Simulation summary

* Ru_3 supported on Si(100)(2×1)-H, two H per dimer (one on each dimer atom), lowest-energy structure found, surface reactions included: r2SCAN+rVV10 (remark: an atom lies within the surface; it reacts with the surface, and a lower structure may well be missing) r$_{min}$(Ru-Ru) within the cluster 2.85 Å, minimum distance to surface H atoms 1.81 Å, cluster net charge from Bader analysis -2.38 e, total Hirshfeld spin moment of the cluster 0.3 Bohr magnetons, E$_{adh}$ (vs. isolated cluster at its as-adsorbed geometry, positive if bound) 12.23 eV
* Ru_4/ML-WS$_{2}$ (ML = monolayer), most stable flat-lying geometry: r2SCAN+rVV10 r$_{min}$(Ru-Ru) within the cluster 2.23 Å, minimum distance to surface S atoms 2.13 Å, cluster net charge from Bader analysis 0.78 e, total Hirshfeld spin moment of the cluster 1.9 Bohr magnetons, E$_{adh}$ (vs. isolated cluster at its as-adsorbed geometry, positive if bound) 5.02 eV